DFT results

Crystal & Space group & Method & Result \\
\hline
C12H16N2 & P21/c, #14 & r2SCAN+rVV10 & electron effective mass at 5° from the c axis 8.0 m_0; effective mass of electrons along the crystallographic b axis 12 m_0 \\
RbGaThBr6 & P-31c, #163 & r2SCAN+rVV10 & electric field gradient (EFG) Vzz at rubidium nuclei 1.03 ×10²¹ V/m²; EFG asymmetry parameter η at the Rb site 0.00; abs(CQ) for Rb 3.33 MHz; position of the highest-frequency peak in the rubidium NQR spectrum 1.67 MHz; electric field gradient (EFG) Vzz at gallium nuclei 0.35 ×10²¹ V/m²; EFG asymmetry parameter η at the Ga site 0.00 \\